Calculations on In2Ga2SSe3 (P3m1, no. 156) (under biaxial strain of -1% in the (0001) plane) with DFT-HSE06 yield a theoretical smallest direct gap of 1.593 eV.
With HSE06@PBE, we obtain for WSeTe (P-6m2, no. 187) a theoretical smallest direct gap of 1.135 eV.
With HSE06@PBE, we obtain for cubic perovskite CsPbF3 (under biaxial strain of +1.5% in the (001) plane) a theoretical smallest direct gap of 4.043 eV.
When unstrained GeBi4Te7 (P-3m1) is measured, the band gap is 0.22 eV (0 K). Calculations on GeBi4Te7 (P-3m1, no. 164) (+2.25% shear deformation between [1-100] and [0001]) with PBE0 yield a theoretical smallest direct gap of 1.290 eV.